Simulation summary

With HSE06 on r²SCAN+rVV10 geometries, we obtain for V_O at the 180° (100) domain wall in orthorhombic Pca2_1 HfO2 (tetragonal order parameter of equal sign on both sides, polar layers in registry, charge q = 0, defect at (0.25, 0.75, 0.25) referred to the nonpolar parent cell, O site (CN 3), 51 Å² of wall per defect, wall moves by O shifting within its tetrahedral cation cage) (remark: not checked against measurements; the fixed cell favours places midway through a step; depends on the cell's width) a barrier to the wall stepping through the defect in the more favorable direction of 0.130 eV, an Eb (wall step through the defect, harder direction) of 0.135 eV, an overall energy barrier for the domain wall to pass the defect, easier direction of 0.435 eV and an overall DW propagation barrier across the defect site (harder direction) of 0.451 eV.
Calculations on an O atom (bonded to 1 In and 2 Ga; 3.73 Å from the defect) at interstitial H (charge +1; as a hydroxyl; nearest metals Ga at 2.4 Å, Zn at 2.4 Å, In at 3.1 Å, Ga at 3.3 Å and Ga at 3.3 Å) in InGaZnO4 in a low-density amorphous state at 5.24 g/cm³ with HSE06 on r²SCAN geometries (remark: such values missed their lab check; a learned potential made the glass) yield a NQCC C_Q for ¹⁷O of 5.86 MHz.
With ωB97M-V//ωB97X-D3(BJ), we obtain for the NCO⁻ + HfCl3 fragmentation channel in DEA to gaseous HfCl3(NCO) (remark: not checked against measurements) a 0 K thermochemical threshold energy of 1.94 eV.
With TASK, we obtain for N on Si's site near the interface of HfO2/SiO2 on Si0.75Ge0.25(001) strained to Si (2.7 Å from interface 1 into the Si0.75Ge0.25, whose upper (001) face abuts SiO2) (remark: one site in one model; shallow levels aren't counted) a stable defect charge at EF − EV = 0, with EV that of Si0.75Ge0.25 of 0.00 e and a lowest-energy charge state with the Fermi level at the Si0.75Ge0.25 CBM of -1 e.
Calculations on gaseous OsO2Cl (name: chlorodioxoosmium) with ωB97X-D3(BJ) yield a harmonic frequency ω_1 (of 6 modes, lowest first) of 165 1/cm, a harmonic frequency ω_2 (of 6 modes, lowest first) of 171 1/cm, a harmonic frequency ω_3 (of 6 modes, lowest first) of 299 1/cm, a harmonic frequency ω_4 (of 6 modes, lowest first) of 450 1/cm, a harmonic frequency ω_5 (of 6 modes, lowest first) of 1012 1/cm and a harmonic frequency ω_6 (of 6 modes, lowest first) of 1108 1/cm.
With DFT (r2SCAN), we obtain for the Mg_Al–F_O center in α-aluminum oxide (charge 0, atom: F with 3 Al at 1.88 to 2.17 Å and 1 Mg at 1.98 Å, part of the defect) a ground-state partial charge on fluorine from Bader analysis of -0.92 e.
With HSE06 on r²SCAN geometries, we obtain for an O atom (bonded to 1 Ga and 2 Zn; 3.15 Å from the defect) at an O vacancy holding one H (charge -1; as H on metal; the missing O was bonded to 1 In and 3 Zn; nearest metals Ga at 1.5 Å, In at 1.8 Å, Zn at 2.5 Å, Zn at 2.6 Å and Zn at 3.3 Å) in amorphous mixed oxide of indium, gallium and zinc in the atomic proportions 1:1:4 (remark: such values missed their lab check; a learned potential made the glass; metals trap two of the electrons, and in HSE06 such forms are almost never as stable as charge +1) a NQCC C_Q for ¹⁷O of 5.04 MHz.
Calculations on Rh migration by the vacancy mechanism in Al3Sc (space group Pm-3m) (on Al's site, paired with a vacancy of Al) with DFT (r2SCAN) yield a Bader atomic charge of rhodium in the transition-state configuration of -2.74 e, a m_Rh at the TS of 0.0 Bohr magnetons, a transition-state relaxation volume of 0.8 Å^3, a d_min(Rh-Al) at the TS of 2.41 Å and a d_min(Rh-Sc) at the TS of 2.95 Å.
With r²SCAN+rVV10, we obtain for an isolated slab of 6 cation layers cleaved from bulk rutile TiO2 (P42/mnm) along the (101) plane (no adsorbates) (remark: the same calculation in HSE06 missed its lab check; the k-mesh can miss a band edge) a mean bulk-based ionization potential (IP) of the top and bottom surfaces of 6.89 eV.
Calculations on the IrF(CO)2 + CO dissociation channel of the isolated IrF(CO)3 molecule with B2GP-PLYP-D3(BJ)//ωB97X-D3(BJ) (remark: not checked against measurements) yield a BDE(0 K) of 1.42 eV.
With transition-state theory on rev-vdW-DF2//r²SCAN+rVV10, we obtain for the reaction MoO2Cl2 → MoO2Cl* + Cl* at a full inhibitor layer of pyridine (bound by pyridine → C5H4N* + ½ H2; 4.7 per nm²) on clean W(110) surface (supercell area 1.48 nm², p_gas = 10 Pa) (remark: not checked against measurements; from a constrained structure, not a true saddle; the adsorbed precursor is ionized, so this holds only at about one per cell; the inhibitors move aside, over an unknown barrier; the top may be a constrained point on the way into the layer; with estimated vibrations) a log10 of the forward rate constant from the adsorbed state (s⁻¹) at 400 °C of 3.0.
Calculations on the conversion of adsorbed Al(CH3)2 and adsorbed IrCl(CO)3 into adsorbed Al(CH3)2Cl and adsorbed Ir(CO)3 on Al/Ir-terminated IrAl(110) with RPBE//rev-vdW-DF2 yield an Ea relative to separately adsorbed reactants of 0.26 eV.
With rev-vdW-DF2//r²SCAN+rVV10, we obtain for the etch step CH3Cl(g) → CH3 (on 1 Ni) + Cl (on 1 Ni) (CH3Cl breaking its C-Cl bond) on clean NiO(100) (surface unit cell of 1.38 nm²) (remark: not checked against measurements; a structure isn't fully relaxed; its electronic state is in doubt; no Hubbard U) an intrinsic activation energy (relative to the adsorbed reactant) of 1.45 eV, a saddle-point energy relative to the separated reactants of 0.94 eV, a reverse barrier of 1.66 eV and an Ea,overall (largest rise from any state to a later one) of 1.45 eV.
With r²SCAN+rVV10, we obtain for the reaction AsH2C(CH3)3(g) → AsHC(CH3)3* + H* (dissociative adsorption) at two neighbouring atoms of a step's edge (bare Si and bare Si) on otherwise H-covered Si(001)-2×1 with unrebonded SB steps (4.73 nm² cell) a zero-point correction to Ea from the adsorbed state of -0.06 eV, a ZPE correction to the transition state energy, referenced to the separated reactants of -0.03 eV, a zero-point vibrational contribution to ΔE_ads in the pre-reaction state of 0.03 eV and a zero-point energy correction to the reaction energy from the separated reactants to the product of 0.02 eV.
With PBE0-D3(BJ), we obtain for the gas-phase reaction SiH3(NiPr2) → SiH2(NiPr2) + H a r(Si-H), leaving ligand, reactant geometry of 1.496 Å, an overall Wiberg-Mayer bond order between the leaving ligand and the rest of the complex of 0.89, a k_rel (relaxed force constant) of the bond undergoing dissociation of 265 N/m, a Σq_Bader over the atoms of the leaving ligand, reactant state of -0.69 e and an electronic bond dissociation energy without fragment relaxation of 369 kJ/mol.
With PBE0-D3(BJ), we obtain for gaseous SnCl4(NH3) a R(Sn-Cl), central atom-ligand of 2.331 Å, a R(Sn-N), central atom-ligand of 2.340 Å, an IAO partial charge of the central Sn atom of 1.31 e and a Q_Bader of the central Sn of 2.13 e.